{"formula": "InZnMoF6", "sg": "P312, #149", "xc": "MACE-MPA-0 (machine-learned potential)", "lowest ω_opt(Γ) (< 0 if imaginary) [cm-1]": 59.83}
{"formula": "Ni3Pt2Co2", "sg": "Cm, #8", "xc": "PBEsol+DMFT", "largest local d moment surviving at long times in the paramagnet [μB]": 1.418, "highest instantaneous on-site magnetic moment of the d electrons [μB]": 1.833, "effective mass enhancement": 3.046}
{"formula": "Zr2AuZn", "sg": "I4/mmm", "xc": "optB88-vdW", "DOS near EF (about ±0.4 eV) [states/eV per atom]": 0.959}
{"formula": "CaLaRh4In2", "sg": "P-6m2", "case": "(11-20) surface, 9.1 Å film", "xc": "optB88-vdW", "vacuum work function [eV]": 3.74}